Simulation summary

1. Ba-doped antipolar orthorhombic Pbca HfO<sub>2</sub> with 3.12% Ba on the cation sites and 1.56% charge-compensating O vacancies on the O sites, film constrained in plane to the (111) net of the polar phase, biaxially strained by -3%, own lowest-energy orientation, alloy modeled by one Hf<sub>31</sub>BaO<sub>63</sub> SQS: LDA (remark: not checked against measurements) energy relative to the polar Pca21 film -37.6 meV per formula unit
2. a-InGaZnO (In:Ga:Zn = 2:3:1), In atom (bonded to 6 O; 3.54 Å from the defect) at an O vacancy (charge +2; the missing O was bonded to 1 In and 2 Ga; nearest metals Ga at 2.2 Å, In at 2.3 Å, Ga at 2.4 Å, Ga at 3.4 Å and Zn at 3.5 Å): r2SCAN (remark: not checked against measurements; a learned potential made the glass; without the cell's charged background, about 0.2 eV higher per unit of positive charge; with the core hole its sign may differ) initial-state In 1s binding-energy shift (relative to its element's mean in the defect-free film) -0.02 eV, initial-state In 1s binding-energy shift (relative to the same atom without the defect) 0.04 eV